First-principles data

1. LaNi2Zn5, (010) film, ~7 Å thick, indexed on the ordered crystal's axes, outermost Zn replaced by Hg: SCAN+rVV10 (remark: doubtful) average DOS within approximately ±0.2 eV of the Fermi level 0.578 states/eV per atom